- orthorhombic Sn2IrEu (No. 63), (010) surface, d_slab = 5.5 Å: PBEsol net magnetic moment 1.71 μB per atom
- double perovskite NbCrSr2O6: PBEsol+U (remark: not the ground state) net magnetic moment 0.30 μB per atom